Computed values

1. GaN, As at an interstitial site, charge state +3: DFT-PBEsol (remark: rough, as an atom is too loosely held to be harmonic) on-site force constant of As along the softest direction 11.3 eV/Å², on-site IFC of As (intermediate axis) 14.7 eV/Å², on-site spring constant k<sub>max</sub> of arsenic in the direction of greatest stiffness 29.2 eV/Å²